BaRu₂Ga₉ intermetallic [P6/mmm] / r2SCAN / unscreened plasma energy of free electrons 3.64 eV / least unscreened plasma energy over polarisations 3.29 eV / lowest plasmon 13.53 eV / sunlight absorbed by an opaque piece 46 % / daylight through a 10 nm film 19 % / width of hyperbolic range 0.00 eV
Y3Cu11 [Immm] / r2SCAN / unscreened plasma energy of free electrons 4.19 eV / least unscreened plasma energy over polarisations 3.52 eV / lowest plasmon 12.43 eV / plasmonic quality −ε1/ε2 at 633 nm 0.57 / sunlight absorbed by an opaque piece 32 % / daylight through a 10 nm film 31 %
ordered Ta₀.₅Nb₂.₅Ru [I4/mmm] / r2SCAN / unscreened plasma energy of free electrons 5.82 eV / least unscreened plasma energy over polarisations 5.59 eV / lowest plasmon 13.77 eV / plasmonic quality −ε1/ε2 at 633 nm 0.23 / sunlight absorbed by an opaque piece 31 % / daylight through a 10 nm film 11 %
Pd₃Au₇ intermetallic [C2/m] / r2SCAN / unscreened plasma energy of free electrons 6.41 eV / least unscreened plasma energy over polarisations 6.07 eV / lowest plasmon 23.35 eV / plasmonic quality −ε1/ε2 at 633 nm 0.47 / sunlight absorbed by an opaque piece 34 % / daylight through a 10 nm film 30 %
YbTi₂Al₂₀ intermetallic [Fd3̄m] / r2SCAN / unscreened plasma energy of free electrons 2.79 eV / lowest plasmon 15.97 eV / plasmonic quality −ε1/ε2 at 633 nm 0.46 / sunlight absorbed by an opaque piece 27 % / daylight through a 10 nm film 12 % / mean interband ε2 from 800 to 2500 nm 94
LaCo₂Sb₂ (lanthanum cobalt antimonide) [P4/nmm] / r2SCAN / unscreened plasma energy of free electrons 3.65 eV / least unscreened plasma energy over polarisations 2.71 eV / lowest plasmon 15.17 eV / sunlight absorbed by an opaque piece 51 % / daylight through a 10 nm film 35 % / width of hyperbolic range 0.00 eV
Sc₂GeAs [Cmcm] / r2SCAN / unscreened plasma energy of free electrons 2.90 eV / least unscreened plasma energy over polarisations 2.28 eV / lowest plasmon 16.93 eV / sunlight absorbed by an opaque piece 55 % / daylight through a 10 nm film 28 % / width of hyperbolic range 0.00 eV
Sc₃As₂P [P3̄m1] / r2SCAN / unscreened plasma energy of free electrons 2.67 eV / lowest plasmon 0.64 eV / width of clear window above plasmon 0.00 eV / sunlight absorbed by an opaque piece 58 % / daylight through a 10 nm film 31 % / width of hyperbolic range 0.00 eV
La₂Ni₄RhSi₃ (lanthanum nickel rhodium silicide) [P4̄m2] / r2SCAN / unscreened plasma energy of free electrons 3.89 eV / least unscreened plasma energy over polarisations 2.18 eV / lowest plasmon 14.64 eV / plasmonic quality −ε1/ε2 at 633 nm 0.37 / sunlight absorbed by an opaque piece 42 % / daylight through a 10 nm film 34 %
Heusler ScPt₂Al / r2SCAN / unscreened plasma energy of free electrons 6.45 eV / lowest plasmon 14.71 eV / plasmonic quality −ε1/ε2 at 633 nm 2.1 / sunlight absorbed by an opaque piece 31 % / daylight through a 10 nm film 60 % / mean interband ε2 from 800 to 2500 nm 36
SrPt4Si4 [I4/m] / r2SCAN / unscreened plasma energy of free electrons 2.85 eV / lowest plasmon 17.44 eV / sunlight absorbed by an opaque piece 58 % / daylight through a 10 nm film 33 % / width of hyperbolic range 0.00 eV / mean interband ε2 from 800 to 2500 nm 9.4
Pt₂MnSi (platinum manganese silicide) [Cmcm] / r2SCAN / unscreened plasma energy of free electrons 4.74 eV / least unscreened plasma energy over polarisations 3.82 eV / sunlight absorbed by an opaque piece 49 % / daylight through a 10 nm film 25 % / mean interband ε2 from 800 to 2500 nm 15
Sc₃Zn₅ intermetallic [I4/mmm] / r2SCAN / unscreened plasma energy of free electrons 3.20 eV / least unscreened plasma energy over polarisations 2.82 eV / lowest plasmon 13.56 eV / sunlight absorbed by an opaque piece 44 % / daylight through a 10 nm film 26 % / width of hyperbolic range 0.00 eV
Pa₂PI₂ [P3̄m1] / r²SCAN+rVV10 / unscreened plasma energy of free electrons 1.75 eV / least unscreened plasma energy over polarisations 0.23 eV / lowest plasmon 17.27 eV / sunlight absorbed by an opaque piece 67 % / daylight through a 10 nm film 60 % / width of hyperbolic range 0.00 eV
AgIn₂Ga₉ intermetallic [P4/mmm] / r2SCAN / unscreened plasma energy of free electrons 8.36 eV / least unscreened plasma energy over polarisations 7.08 eV / lowest plasmon 13.06 eV / plasmonic quality −ε1/ε2 at 633 nm 2.0 / sunlight absorbed by an opaque piece 12 % / daylight through a 10 nm film 11 %
Sc4HfZr3N8 [R-3m] / r2SCAN / unscreened plasma energy of free electrons 6.41 eV / least unscreened plasma energy over polarisations 6.18 eV / lowest plasmon 2.41 eV / width of clear window above plasmon 0.40 eV / plasmonic quality −ε1/ε2 at 633 nm 4.6 / sunlight absorbed by an opaque piece 29 %